Computed values

r²SCAN gives In3Al3As3N2Sb in Cm an average bond length from As to its 4 closest atoms of 2.539 Å and an average bond length from N to its 4 closest atoms of 2.122 Å.